First-principles data

HSE06 on r2SCAN+rVV10 geometries gives a free-standing (100) film of 6 cation layers cut from polar orthorhombic (Pca21) ZrO2 (polar axis c, with 1 H2O taken up on each face per 26 Å² cell) (remark: not checked against measurements; sensitive to the arrangement of H; the k-mesh can miss a band edge) a bulk-referenced electron affinity (average of the two surfaces) of 2.43 eV.

optB88-vdW//rev-vdW-DF2 gives a cyclopentadienyl adlayer on Si-terminated TaSi2(10-12) (2.04 nm² cell) (remark: not checked against measurements) a mean formation energy per adsorbate at 3.9 per nm², against CH4(g) and H2(g) of 5.54 eV and a mean formation energy per adsorbate at 4.9 per nm², against CH4(g) and H2(g) of 5.70 eV.